formula & symmetry & case & theory & remark & net spin on the atom (in its Voronoi cell) [electrons] \\
\hline
β-N$_{4}$Si$_{3}$ & - & Y$_{\mathrm{Si}}$, charge 0, spin 1/2, about Cs symmetry, nucleus: Y with 5 N at 2.08 to 2.84 Å, part of the defect, 2.17 Å from the atom with the most spin & PBEsol on HSE06 geometries & - & -0.003 \\
4H-CSi & P6$_{3}$mc, #186 & B$_{\mathrm{i}}$, 4H polytype, charge +2, spin 1/2, about C3v symmetry, nucleus: Si with 4 C at 1.87 to 1.94 Å, 2.46 Å from the atom with the most spin, mean of 3 alike & PBEsol on HSE06 geometries & - & 0.045 \\
Si-I & - & In$_{\mathrm{Si}}$–C$_{\mathrm{i}}$ complex, charge 0, spin 1/2, about Cs symmetry, nucleus: Si with 4 Si at 2.33 to 2.36 Å, 3.41 Å from the atom with the most spin, mean of 2 alike & DD-PBE0 on HSE06 geometries & sensitive to the k-mesh & 0.040 \\
m-HfO$_{2}$ & - & F$_{\mathrm{O}}$–N$_{\mathrm{i}}$ complex, charge +1, spin 1/2, on the O site with 3 Hf at a mean 2.08 Å, about C1 symmetry, nucleus: Hf with 7 O at 2.04 to 2.31 Å and 1 N at 2.78 Å, 2.78 Å from the atom with the most spin & PBEsol on HSE06 geometries & this charge is never the stable one & 0.007 \\
α-quartz O$_{2}$Si & P3$_{2}$21, #154 & Ge$_{\mathrm{Si}}$–O$_{\mathrm{i}}$ complex, charge +1, spin 1/2, about C1 symmetry, nucleus: Si with 4 O at 1.60 to 1.63 Å, 4.71 Å from the atom with the most spin & DD-PBE0 on HSE06 geometries & - & 0.000 \\
zinc-blende SiGe & F-43m & interstitial H, an ordered alloy, charge 0, spin 1/2, about C3v symmetry, nucleus: Si with 1 H at 1.58 Å and 4 Ge at 2.39 to 2.75 Å, 2.75 Å from the atom with the most spin & DD-PBE0 on HSE06 geometries & this charge is never the stable one; probably depends on the cell's size; sensitive to the k-mesh & 0.027 \\